Calculated properties

Cd4SSeTe2 in P-42m (+4.5% shear strain between [001] and [100]) was studied in r2SCAN, where its strain energy equals 3.963 meV/atom and its σ_shear equals 0.913 GPa.
Within CHGNet 0.3.0 (machine-learned potential), wurtzite ZnO in P63mc (+3.6% shear strain between [1-100] and [11-20]) is found to have a strain energy of 1.595 meV/atom and a σ_shear of 1.141 GPa.